Calculated properties

We ran DFT (PBEsol) on ZrO2, tetragonal, S.G. P42/nmc, cation sites 3.12% Sr and 6.25% Ta (cell and ions relaxed to zero stress, single Zr29Ta2SrO64 SQS cell) (remark: not checked against measurements) and found that its ε∞ (mean) is 5.57.

We ran HSE06 on r2SCAN+rVV10 geometries on Si-doped wurtzite AlN with Si on 6.25% of cation sites and charge-compensating vacancies on 2.08% of cation sites ((0001) film, -2% biaxial strain, one Al44Si3N48 SQS) (remark: this method missed its lab check) and found that its theoretical energy gap (counting any defect levels) is 4.13 eV.

When Cp-covered Si-terminated NbSi2(10-12) (A = 1.53 nm²) is calculated with rev-vdW-DF2, the work function Φ at 2.6 nm⁻² is 4.12 eV, the mean Bader partial charge summed over each adsorbate, at 2.6 adsorbates per square nanometer is -0.65 e, the work function Φ at 3.3 nm⁻² is 3.98 eV, the mean Bader partial charge summed over each adsorbate, at 3.3 adsorbates per square nanometer is -0.64 e, the work function Φ at 3.9 nm⁻² is 4.09 eV and the mean Bader partial charge summed over each adsorbate, at 3.9 adsorbates per square nanometer is -0.62 e.

When the reaction S (adatom) + Ge (top layer) → S (top layer) + Ge (adatom) (an adatom's exchange into the top layer) on clean Si(001)-(2×1) with a top layer of Ge (surface supercell of 2.36 nm²) is calculated with transition-state theory on HSE06-D3(BJ)//r2SCAN+rVV10 (remark: not checked against measurements; a spin crossing wasn't calculated; its electronic state is in doubt), the log10 of the rate constant in s⁻¹ at 400 °C is 4.8, the log10 of the rate constant in s⁻¹ at 600 °C is 6.7, the log10 of the rate constant in s⁻¹ at 800 °C is 7.9 and the log10 of the rate constant in s⁻¹ at 1000 °C is 8.8.

When the initial uptake of tricarbonyl(cycloheptatriene)molybdenum with no inhibitor on adsorbate-free TiN(100) paired with non-crystalline Al2O3 bearing 7.2 OH per square nanometre (precursor supplied at 10 Pa) is calculated with transition-state theory on rev-vdW-DF2//r2SCAN+rVV10 (no better than guessing on published processes) (remark: this method missed its lab check on sticking probabilities; first steps on ideal surfaces, not a film's selectivity; one patch of a glass that a learned potential made; the slab has a lower form; this approach missed its lab check on selectivity; uptake on TiN(100) may be too high), the decimal log of the ratio of uptake rates on TiN(100) and on Al2O3 at 350 °C is 7.6.

When interstitial As in diamond-cubic Ge (space group Fd-3m) is calculated with r2SCAN with HSE06 band edges (remark: an unsure finite-size correction; a lower state may be missing; spin-orbit coupling matters here, and is left out; a charge may not be stable; this method missed its lab check), the donor level (+1/0) above Ev is 0.36 eV, the donor level (+1/0) below Ec is 0.40 eV, the acceptor level (0/−1) above Ev is 0.38 eV and the acceptor level (0/−1) below Ec is 0.38 eV.

When an O atom (bonded to 2 In and 2 Zn; 2.97 Å from the defect) at an O vacancy (charge 0; the missing O was bonded to 1 In, 1 Ga and 1 Zn; nearest metals Ga at 1.5 Å, Zn at 1.6 Å, In at 2.2 Å, Zn at 3.3 Å and Zn at 3.4 Å) in non-crystalline In–Ga–Zn oxide with [In]:[Ga]:[Zn] = 2:1:2 is calculated with LAK on r2SCAN geometries (remark: such values missed their lab check; a learned potential made the glass), the nuclear quadrupole coupling constant C_Q of ¹⁷O is 2.87 MHz.

We ran B2GP-PLYP-D3(BJ)//ωB97X-D3(BJ) on the RuO2Cl + Cl channel of gas-phase RuO2Cl2 dissociation (remark: not checked against measurements) and found that its BDE(0 K) is 2.49 eV.

When the C_Si-S_Si associate in diamond cubic Si (charge +1, spin 1/2, about C3v symmetry, nucleus: Si with 4 Si at 2.34 to 2.41 Å, 3.75 Å from the atom with the most spin, mean of 6 alike) is calculated with DD-PBE0 on HSE06 geometries (remark: sensitive to the k-mesh), the Voronoi spin population of the atom is 0.012 electrons.

We ran r2SCAN+rVV10 on a single Rh adatom on Ru(0001) (unreacted with the surface) (remark: this method missed its lab check) and found that its energy gain on adsorption of an isolated atom, E(slab) + E(free atom) − E(adatom/slab) is 4.91 eV.

When one N2 molecule in densified amorphous SiO2 network is calculated with r2SCAN on r2SCAN+rVV10 geometries (remark: not checked against measurements; the glass is a bond-switching model), the energy barrier for permeation from the gas phase to the highest saddle point on the most favourable path through the glass, median across 5 simulation cells is 2.34 eV and the diffusion energy barrier ΔE_diff (top of the easiest pathway through the glass, with the lowest-energy site as zero), median value for 5 cells is 2.01 eV.

When [TaOCl(OH)4]²⁻ in aqueous solution (distorted coordination octahedron, total spin 0) is calculated with ωB97M-V/SMD//B3LYP-D4 with no outer waters, the orbital energy of the HOMO is -9.537 eV, the E(LUMO) (may correspond to a diffuse state) is 0.876 eV, the solvation free energy (continuum model) is -845.2 kJ mol⁻¹ and the μ (center-of-mass origin) is 4.23 D.

When single Ni adatom on a free-standing pristine 1H-MoTe2 monolayer (relaxed adsorption geometry) is calculated with r2SCAN+rVV10, the Bader charge of Ni is -0.23 e, the Hirshfeld-partitioned spin magnetization on Ni is 0.00 μB, the spin moment of the whole cell (N↑ − N↓) is 0 μB, the minimum Ni–Mo distance is 2.37 angstrom and the minimum Ni–Te distance is 2.47 angstrom.

When the point defect Cu_In in ordered In0.75Al0.25As (space group P-43m, cubic) (alloy with an ordered atomic arrangement) is calculated with DD-RSH-CAM (remark: spin-orbit coupling matters here, and is left out; less sure for a partly filled d or f shell; a charge may not be stable; this method missed its lab check), the double acceptor level (−1/−2) above Ev is 1.09 eV and the double acceptor level (−1/−2) below Ec is 0.07 eV.

We ran PBE0-D3(BJ)//ωB97X-D3(BJ) on the dissociative attachment process e + MoCl(CO) → Cl + Mo(CO)⁻ in the gas phase (remark: not checked against measurements; a ground state's spin is unsure) and found that its thermodynamic threshold energy at 0 K is 4.01 eV.

When perovskite-phase SrTiO3 with Zr occupying 1 of the Ti sites in 4 formula units ((001) layer strained to match LaNiO3 in plane, space group P4, pseudocubic setting with a ≤ b) is calculated with PBEsol on r2SCAN+rVV10 geometries (remark: not checked against measurements; for one orientation of the dopants), the average a-axis dynamical effective charge of titanium is 6.97 e, the mean Born effective charge Z*bb of Ti is 6.97 e, the Born effective charge along c averaged over all Ti ions is 5.40 e, the average a-axis dynamical effective charge of oxygen is -3.11 e, the mean Born effective charge Z*bb of O is -3.11 e and the Born effective charge along c averaged over all O ions is -2.75 e.

We ran DFT (PBEsol) on HfO2 in the tetragonal P42/nmc phase with 6.25% cerium substitution on the cation sublattice (Hf30Ce2O64 SQS supercell, one configuration, matched to the polar phase's (001) plane at -2% biaxial strain, own lowest-energy orientation) (remark: not checked against measurements) and found that its ε∞ (mean) is 5.38.

We ran LAK on r2SCAN geometries on a Zn atom (bonded to 4 O at 1.92 to 2.06 Å) in a-InGaZnO4 (cooling rate 3 K/ps) (non-defective cell, melt-quench realization 2) (remark: such values missed their lab check; a learned potential made the glass) and found that its C_Q(⁶⁷Zn) is -20.3 MHz.

We ran rev-vdW-DF2 on Al(C2H5)3Br adspecies on the Al termination of Al3Ta(110) and found that its closest Br(ads)–Al(surf) contact is 2.54 angstrom, its closest C(ads)–Al(surf) contact is 2.55 angstrom, its Al–Br bond distance in the adsorbate is 2.57 angstrom, its longest Al–C bond in the adsorbed species is 2.03 angstrom and its d_max(C-C) within the adsorbate is 1.54 angstrom.

When Ga on Zn's site next to a vacancy of Zn in wurtzite ZnO (space group P63mc) (charge +1, spin 1, about Cs symmetry, nucleus: Zn with 4 O at 1.94 to 2.00 Å, 2.0 Å from the atom with the most spin, mean of 2 alike, the higher in isotropic coupling's size of 2 such) is calculated with DD-PBE0 on HSE06 geometries, the quadrupole coupling constant of ⁶⁷Zn is 17.3 MHz and the Voronoi spin population of the atom is 0.007 electrons.

When atomic C adsorbed on Ir(111) precovered with 3.9 O per nm² (1.03 nm² cell) is calculated with r2SCAN+rVV10//rev-vdW-DF2 (remark: the same calculation in rev-vdW-DF2 missed its lab check on clean surfaces), the ΔE_form (ref. CH4(g) and H2(g)) is 1.75 eV and the adsorption energy relative to that on the clean surface (positive = destabilized) is 0.34 eV.

When the Co_Si substitutional defect at the (110) twin boundary of MnP-type NiSi (solute concentration per unit boundary area: 2.94 nm⁻²) is calculated with DFT-LDA, the local magnetic moment on the Co solute is 0.74 μB.

When Sb ad-cluster of 6 atoms on W(110) (most stable of the structures adsorbed flat) is calculated with r2SCAN+rVV10, the shortest intracluster Sb–Sb distance is 3.32 angstrom, the shortest bond length to surface W is 2.68 angstrom, the Σq_Bader over the cluster atoms is -1.35 e, the Hirshfeld-partitioned net spin moment on the supported cluster is 0.0 μB and the cluster–support adhesion energy, E_adh (gas-phase cluster fixed in the adsorbed geometry as reference, positive for binding) is 23.42 eV.

When C migration toward the Si-terminated (011) face of PtSi from below (axes b < a < c, 1.3 C atoms/nm², from its most stable site up to 2.37 Å deep to that on the surface) is calculated with r2SCAN+rVV10 on rescaled rev-vdW-DF2 geometries (remark: not checked against measurements; a host atom moved far off its site; the saddle leads to a state with a displaced host atom), the overall ΔE‡ (no ZPE correction) is 0.56 eV.

We ran hybrid DFT (HSE06) on F on O's site next to interstitial F in monoclinic HfO2 (space group P21/c) (in its lowest form at each charge) (remark: not checked against measurements) and found that its formation energy relative to the unstrained crystal at -1.5% hydrostatic volume strain, defect charge 0 is 20 meV, its formation energy relative to the unstrained crystal at +1.5% hydrostatic volume strain, defect charge 0 is -16 meV, its strain-induced shift in formation energy under -2% in-plane biaxial strain on (001), charge state q = 0 is -39 meV, its strain-induced shift in formation energy under +2% in-plane biaxial strain on (001), charge state q = 0 is -26 meV, its strain-induced shift in formation energy for charge state q = 0, uniaxial stress along [100], ε = -1% is -42 meV and its strain-induced shift in formation energy for charge state q = 0, uniaxial stress along [100], ε = +1% is 29 meV.

When breakdown of CHCHC already adsorbed on cobalt (0001) into CHC* and CH* is calculated with optB88-vdW//rev-vdW-DF2 (remark: not checked against measurements), the ΔrE for separately adsorbed species is -0.05 eV.

We ran rev-vdW-DF2 on gaseous Fe(tmeda)(hfac)2 (from the crystal with space group C2/c, 2 formula units per primitive cell) and found that its μ is 7.70 D, its mean Fe-O bond length is 2.013 angstrom and its mean Fe-N bond length is 2.270 angstrom.

We ran DFT (r2SCAN) on Mn segregant at the Ta-terminated Rh(111)/WC-type TaN(0001) coincidence interface (A = 1.00 nm² per solute, coincidence lattice of 16:13 surface meshes, azimuthal rotation 13.9°, TaN strained by 1.5% and 1.5%) (remark: this method missed its lab check; an idealized interface, with no sites tried inside the TaN; the host has moments that may be an artifact; the conductor would break within itself first) and found that its Rice-Wang change in work of separation per solute atom, solute on the Rh fracture surface (negative if embrittling) is -0.27 eV and its work of separation with solute minus that without, per area (solute on the Rh side of the fracture) is -0.04 J m⁻².

When gaseous GeH(vinyl)⁺ (doublet, rearranged, cation of: hydrido(vinyl)germanium) is calculated with ωB97X-D3(BJ), the minimum Ge-H distance is 2.706 angstrom and the minimum Ge-C distance is 2.212 angstrom.

We ran r2SCAN+rVV10//rev-vdW-DF2 on the reaction SiOCH3* → CH3O* + Si* on Si-terminated HfSi(210) (axes b < c < a) (remark: not checked against measurements) and found that its ΔrE for separately adsorbed species is -0.29 eV.

When polar o-Hf0.5Zr0.5O2 with 3.12% of the cations replaced by Co and 1.56% of the O sites left vacant as compensation (cell and ions relaxed to zero stress, single Zr16Hf15CoO63 SQS cell) is calculated with DFT (r2SCAN) (remark: not checked against measurements), the ε∞ (mean) is 4.86.

When an isolated pair of neutral Cd and Ir atoms (lowest electronic state found, relative to the separate atoms) is calculated with scalar-relativistic LDA (remark: not checked against measurements), the two-body interaction energy at 0.9 Å separation is 445.0 eV and the two-body interaction energy at 1 Å separation is 277.6 eV.